DFT results

InBSb2 in P-4m2, +2% biaxial strain in the (001) plane, other dimensions held by PBE => lowest zone-centre optic mode frequency (negative when imaginary) 49.70 cm-1
hexagonal LaH<sub>2</sub>F in P6/mmm, hexagonal, -3% [11-20] uniaxial strain by PBEsol => lowest zone-centre optic mode frequency (negative when imaginary) 43.73 cm-1, mean electronic dielectric constant ε<sub>∞</sub> 3.994
Zn3HgSeSTe2 in P3m1, no. 156 by MACE-MPA-0 (machine-learned potential) => lowest zone-centre optic mode frequency (negative when imaginary) 23.20 cm-1
CoNiC2O6 in R-3, no. 148 by PET-OMat-S (machine-learned potential) => lowest zone-centre optic mode frequency (negative when imaginary) 197.0 cm-1